Calculated properties

Compound	Space group	Case	Theory	Largest lasting moment of a d shell in the paramagnet [μB]	Largest instantaneous moment of a d shell [μB]
MnCo3Pt2Ni2	P-4m2	at 8 GPa	PBEsol+DMFT	3.534	3.708